With r²SCAN molecular dynamics, we obtain for the recoil ejection of GeO from the surface of pristine Ge(100) in the p(2×2) buckled-dimer reconstruction after an uptake of 1.6 O atoms nm⁻² (outward normal recoil on the GeO moiety as a whole, bridging ligands shared with neighbours included, surface coordination 3 Ge-Ge/1 Ge-O/1 O-Ge, Ge 0.82 Å down from the highest atom, 1.28 nm² surface cell, 0 K, 6.565 eV, one trajectory) a peak restoring force F_max on GeO of 3.89 eV/Å, a Δz of GeO at F_max of 0.620 Å, a polar ejection angle θ of GeO at the moment of escape of 35 degrees, a lateral center-of-mass kinetic energy of GeO upon detachment from the surface of 0.15 eV, a rotation-vibration kinetic energy of the GeO fragment as it breaks free of the surface of 0.25 eV and a kinetic energy of the substrate when the GeO group clears the surface of 0.47 eV.